Calculated properties

## reaction Ta(CH3O)* + H* → Ta* + CH3OH* on N-terminated ε-TaN(10-11)
harmonic transition-state theory on r2SCAN+rVV10//rev-vdW-DF2 results
remark: the same calculation in rev-vdW-DF2 missed its lab check on barriers; only an estimate, as no saddle converged
log10 of the site-normalized forward rate constant in s⁻¹ at unit coverages, 200 °C: -23.9
log10 of the site-normalized forward rate constant in s⁻¹ at unit coverages, 300 °C: -17.6
log10 of the site-normalized forward rate constant in s⁻¹ at unit coverages, 400 °C: -13.2
common logarithm of the rate constant of the back reaction in s⁻¹ per site, at 300 °C and unit coverages: 4.9

## zircon-type HfSiO4, Mg_i diffusion, path: the lowest for long-range travel along one line, charge +2
HSE06 results
remark: not checked against measurements
minimum eigenvalue of ΔPij = Pij(saddle) − ⟨Pij(ground state)⟩, averaged over orientations, P being the elastic dipole tensor (positive for expansion): -0.9 eV
intermediate principal value of the saddle-point elastic dipole tensor relative to the orientation-averaged ground state (positive = expansive): 2.4 eV
max. principal value of the migration dipole tensor, transition state minus orientational average of the ground state (> 0 for expansion): 3.6 eV